DFT results

We ran WC on HfSnGeSiO8 (space group #44) (remark: doubtful: it includes the strain energy of another functional's geometry) and found that its alloy formation enthalpy from the Immm parent compounds HfSn2SiO8 and HfGe2SiO8 is 6.546 meV per atom.